{"formula": "an O vacancy near the interface of SiO2 on Si0.75Ge0.25(001) strained to Si", "case": "5.7 Å into the amorphous SiO2 from interface 1, total charge 0, reaction: Si-Si + HCl → Si-Cl + H-Si", "xc": "RPBE", "remark": "one path at one site in one model; an end point may not be fully relaxed; may include a change elsewhere in the stack; more than one step, with one saddle converged; not checked against measurements", "transition-state energy relative to the isolated neutral site and gas-phase HCl [eV]": 2.25}